r2SCAN+rVV10 gives an antipolar o-ZrO2 (100) film (Pbca, freestanding, 6 cation layers thick) (planes indexed using lattice constants 10.1, 5.3, 5.1 Å, after adsorption of 1 HCl on each face of the 27 Å² cell) (remark: not checked against measurements; sensitive to the arrangement of H; the k-mesh can miss a band edge) an E_vac − E_VBM averaged over both surfaces of 7.80 eV, a mean of the top- and bottom-surface EAs of 4.03 eV and a theoretical energy band gap (counting any surface states) of 3.78 eV. one-shot HSE06 on r2SCAN+rVV10 orbitals and geometries gives a substrate-free Hf0.5Zr0.5O2 film with a thickness of 8 cation layers, cut parallel to the (011) plane of the polar Pca21 crystal (polar c axis, layer-by-layer Hf/Zr ordering, 3 adsorbed HCl per face per 37 Å² surface unit cell) (remark: this method missed its lab check; it may have no barrier to the lower form; some molecules are loosely bound and turn easily; sensitive to the arrangement of H; only metastable; the k-mesh can miss a band edge) a bulk-referenced ionization potential of the positively polarized surface of 8.52 eV and a bulk-referenced ionization potential of the negatively polarized surface of 10.72 eV. one-shot HSE06 on r2SCAN+rVV10 orbitals and geometries predicts that a free-standing (010) film of 2 cation layers cut from polar orthorhombic (Pca21) HfO2 (polar axis c, with 2 H2O taken up on each face per 26 Å² cell) (remark: not checked against measurements; sensitive to the arrangement of H; the k-mesh can miss a band edge) has an E_vac − E_VBM averaged over both surfaces of 8.05 eV, a mean of the top- and bottom-surface EAs of 1.21 eV and a theoretical energy band gap (counting any surface states) of 6.85 eV.